Computed values

Within r²SCAN+rVV10, a free-standing (111) film of 5 cation layers cut from cubic P-43m HfO2 (at -1.5% biaxial strain, bare, held to its symmetry) (remark: not checked against measurements; keeps its phase only while its symmetry is held) is found to have a mean bond distance from O to its 3 nearest-neighbor cations at the surface the polarization points toward of 2.19 Å, a mean Bader charge q_B of μ_3-O at the surface on the positive side of the polarization of -1.34 e, a mean bond distance from O to its 4 nearest-neighbor cations at the surface the polarization points toward of 2.17 Å and a mean Bader charge q_B of μ_4-O at the surface on the positive side of the polarization of -1.34 e.